Within HSEsol, titanium zinc silicide (TiZn2Si) (P4/mmm, #123) (ε_biax = +1% in the (001) plane) is found to have a density of states within about 0.2 eV of the Fermi level of 0.201 states/eV per atom, a mean Fermi velocity of 8.756 10⁵ m/s, an energy relative to the unstrained cell of 2.739 meV/atom and a mean in-plane stress, positive in tension of 3.002 GPa.